Simulation summary

[LAK] MoIr (Amm2) (remark: doubtful: it includes the strain energy of another functional's geometry): energy of formation = -0.20 eV per atom
[mBEEF] Sc2PSe (P4/mmm): energy of formation = -1.68 eV per atom
[SG4] Al5Ge (Cmmm): energy of formation = 0.03 eV per atom
[DFT-r2SCAN] ZnHg3Se4 (Amm2): energy of formation = -0.34 eV per atom